{"compound": "Ni3Si", "space_group": "Pm-3m, No. 221", "system": "Mg in solid solution, element-rich limits at μ_i = μ_i(pure element) or where a vacancy formation energy reaches zero, other compounds neglected", "method": "RPBE on r²SCAN geometries", "remark": "the same calculation in r2SCAN missed its lab check; this route is in doubt", "equilibrium E_a for Ni-vacancy-assisted diffusion from the ground-state site, Ni-rich [eV]": 3.20, "equilibrium activation energy for diffusion by the Ni vacancy mechanism, relative to its most stable site (Si-rich limit) [eV]": 1.64}
{"compound": "Ni2Si", "space_group": "Pnma, No. 62", "system": "Ga in solid solution, element-rich limits at μ_i = μ_i(pure element) or where a vacancy formation energy reaches zero, other compounds neglected", "method": "optB86b-vdW on r²SCAN geometries", "remark": "the same calculation in r2SCAN missed its lab check", "equilibrium E_a for Ni-vacancy-assisted diffusion from the ground-state site, Ni-rich [eV]": 4.93, "equilibrium activation energy for diffusion by the Ni vacancy mechanism, relative to its most stable site (Si-rich limit) [eV]": 1.71}
{"compound": "NiSi2", "space_group": "Fm-3m, No. 225", "system": "Co in solid solution, element-rich limits at μ_i = μ_i(pure element) or where a vacancy formation energy reaches zero, other compounds neglected", "method": "DFT-r2SCAN", "remark": "this method missed its lab check; this route is in doubt", "equilibrium E_a for Ni-vacancy-assisted diffusion from the ground-state site, Ni-rich [eV]": 5.84, "equilibrium activation energy for diffusion by the Si vacancy mechanism, relative to its most stable site (Ni-rich limit) [eV]": 2.34, "equilibrium activation energy for diffusion by the Ni vacancy mechanism, relative to its most stable site (Si-rich limit) [eV]": 5.50, "equilibrium E_a for Si-vacancy-assisted diffusion from the ground-state site, Si-rich [eV]": 3.02}
{"compound": "Al3Ni2", "space_group": "P-3m1, No. 164", "system": "Si in solid solution, element-rich limits at μ_i = μ_i(pure element) or where a vacancy formation energy reaches zero, other compounds neglected", "method": "optB86b-vdW on r²SCAN geometries", "remark": "the same calculation in r2SCAN missed its lab check; this route is in doubt", "equilibrium E_a for Ni-vacancy-assisted diffusion from the ground-state site, Ni-rich [eV]": 7.12, "equilibrium activation energy for diffusion by the Ni vacancy mechanism, relative to its most stable site (Al-rich limit) [eV]": 3.00}